compound  symmetry  system  theory  remark  result
monoclinic Ga2O3  -  magnesium–silicon complex (Mg_Ga–Si_Ga)  r²SCAN  -  binding energy Eb for Mg_Ga^{0} + Si_Ga^{1+} ⇌ (Mg_Ga–Si_Ga)^{1+} (isolated defects minus complex) 0.19 eV; binding energy Eb for Mg_Ga^{1-} + Si_Ga^{1+} ⇌ (Mg_Ga–Si_Ga)^{0} (isolated defects minus complex) 0.50 eV
orthorhombic HfO2  #29  strontium–tantalum complex (Sr_Hf–Ta_Hf)  HSE  -  binding energy Eb for EF at midgap (isolated defects minus complex) 0.53 eV; binding energy Eb for neutral defects (isolated defects minus complex) 3.73 eV
monoclinic ZrO2  -  aluminum–calcium complex (Al_Zr–Ca_Zr)  PBE0  the host may rearrange around Al_Zr–Ca_Zr(0); the host may rearrange around Ca_Zr(0)  binding energy Eb for Al_Zr^{0} + Ca_Zr^{0} ⇌ (Al_Zr–Ca_Zr)^{0} (isolated defects minus complex) 1.24 eV
wurtzite ZnO  #186  chlorine–chlorine complex (Cl_O–Cl_O)  HSE  -  binding energy Eb for EF at the VBM (isolated defects minus complex) -0.49 eV; binding energy Eb for EF at midgap (isolated defects minus complex) -0.49 eV; binding energy Eb for EF at the CBM (isolated defects minus complex) -0.49 eV; binding energy Eb for neutral defects (isolated defects minus complex) -0.49 eV
HfZrO4  Pc  Al on Zr's site next to Si on Hf's site, an ordered alloy  HSE  some electrons of Al_Zr–Si_Hf(-3) may be the host's own; some electrons of Si_Hf(-2) may be the host's own  binding energy Eb for EF at the CBM (isolated defects minus complex) -0.05 eV
rutile GeO2  -  vacancy–hydrogen complex (V_Ge–H_i)  PBE0  v_Ge–H_i can rearrange into a lower defect; v_Ge(-4) may not be converged; v_Ge can rearrange into a lower defect  binding energy Eb for V_Ge^{4-} + H_i^{1+} ⇌ (V_Ge–H_i)^{3-} (isolated defects minus complex) 3.46 eV
bixbyite In2O3  -  gallium–zinc complex (Ga_In–Zn_In)  r²SCAN  the host may rearrange around Ga_In–Zn_In(+1); the host may rearrange around Zn_In(+1)  binding energy Eb for Ga_In^{0} + Zn_In^{1+} ⇌ (Ga_In–Zn_In)^{1+} (isolated defects minus complex) 0.06 eV
alpha-Al2O3  R-3c  Ga on Al's site next to N on O's site  HSE  Ga_Al–N_O(+4) may not be converged; N_O(+4) may not be converged  binding energy Eb for Ga_Al^{0} + N_O^{4+} ⇌ (Ga_Al–N_O)^{4+} (isolated defects minus complex) 0.30 eV
InGaZnO4  P2/m  Al on Ga's site next to a vacancy of In, an ordered alloy  HSE  Al_Ga–v_In(-2) can rearrange into a lower defect; Al_Ga–v_In can rearrange into a lower defect  binding energy Eb for Al_Ga^{0} + V_In^{2-} ⇌ (Al_Ga–V_In)^{2-} (isolated defects minus complex) 0.02 eV
α-quartz SiO2  P3221  N on O's site next to N on O's site  r²SCAN  the host may rearrange around N_O–N_O(0); N_O–N_O(0) may not be converged  binding energy Eb for N_O^{0} + N_O^{0} ⇌ (N_O–N_O)^{0} (isolated defects minus complex) 0.81 eV
rutile SnO2  #136  niobium–vacancy complex (Nb_Sn–V_Sn)  r²SCAN  Nb_Sn–v_Sn can rearrange into a lower defect; v_Sn(-4) may not be converged; v_Sn can rearrange into a lower defect  binding energy Eb for Nb_Sn^{1+} + V_Sn^{4-} ⇌ (Nb_Sn–V_Sn)^{3-} (isolated defects minus complex) 3.14 eV
β-Si3N4  #176  magnesium–silicon complex (Mg_Si–Si_N)  HSE  -  binding energy Eb for Mg_Si^{0} + Si_N^{2+} + h⁺ ⇌ (Mg_Si–Si_N)^{3+} (isolated defects minus complex) 9.04 eV; binding energy Eb for Mg_Si^{0} + Si_N^{1+} ⇌ (Mg_Si–Si_N)^{1+} (isolated defects minus complex) 5.30 eV; binding energy Eb for Mg_Si^{1-} + Si_N^{1+} ⇌ (Mg_Si–Si_N)^{0} (isolated defects minus complex) 2.81 eV; binding energy Eb for Mg_Si^{2-} + Si_N^{1+} ⇌ (Mg_Si–Si_N)^{1-} (isolated defects minus complex) 0.59 eV; binding energy Eb for Mg_Si^{2-} + Si_N^{0} ⇌ (Mg_Si–Si_N)^{2-} (isolated defects minus complex) 0.31 eV; binding energy Eb for Mg_Si^{2-} + Si_N^{1-} ⇌ (Mg_Si–Si_N)^{3-} (isolated defects minus complex) -1.15 eV
zinc-blende GaP  F-43m  Cd on Ga's site next to a vacancy of Ga  HSE  Cd_Ga–v_Ga(0) can rearrange into a lower defect; the host may rearrange around Cd_Ga–v_Ga(0); Cd_Ga–v_Ga can rearrange into a lower defect; v_Ga can rearrange into a lower defect  binding energy Eb for Cd_Ga^{1-} + V_Ga^{0} + h⁺ ⇌ (Cd_Ga–V_Ga)^{0} (isolated defects minus complex) 1.88 eV
4H-SiC  #186  carbon–nitrogen complex (C_Si–N_i)  r²SCAN  C_Si–N_i(0) can rearrange into a lower defect; C_Si–N_i can rearrange into a lower defect; N_i can rearrange into a lower defect  binding energy Eb for C_Si^{0} + N_i^{0} ⇌ (C_Si–N_i)^{0} (isolated defects minus complex) 1.85 eV
wurtzite AlN  P63mc  Ti on Al's site next to Zn on Al's site  r²SCAN  -  binding energy Eb for Ti_Al^{1+} + Zn_Al^{0} ⇌ (Ti_Al–Zn_Al)^{1+} (isolated defects minus complex) 0.19 eV; binding energy Eb for Ti_Al^{1+} + Zn_Al^{1-} ⇌ (Ti_Al–Zn_Al)^{0} (isolated defects minus complex) 0.68 eV; binding energy Eb for Ti_Al^{0} + Zn_Al^{1-} ⇌ (Ti_Al–Zn_Al)^{1-} (isolated defects minus complex) 0.15 eV
hexagonal La2O3  P-3m1  N on O's site next to Sr on La's site  HSE  N_O–Sr_La(+6) may not be converged; the host may rearrange around N_O(+7); N_O(+7) may not be converged; the host may rearrange around Sr_La(+1)  binding energy Eb for Fermi level at the host's own trapped hole's level (isolated defects minus complex) 0.71 eV
diamond-cubic Ge  -  phosphorus–hydrogen complex (P_Ge–H_i)  r²SCAN  -  binding energy Eb for P_Ge^{1+} + H_i^{1-} ⇌ (P_Ge–H_i)^{0} (isolated defects minus complex) 0.80 eV
zinc-blende InP  #216  nitrogen–zinc complex (N_P–Zn_In)  r²SCAN  -  binding energy Eb for N_P^{0} + Zn_In^{1-} ⇌ (N_P–Zn_In)^{1-} (isolated defects minus complex) -0.12 eV
diamond cubic Si  -  aluminum–lithium complex (Al_Si–Li_i)  HSE  -  binding energy Eb for Al_Si^{1-} + Li_i^{1+} ⇌ (Al_Si–Li_i)^{0} (isolated defects minus complex) 0.55 eV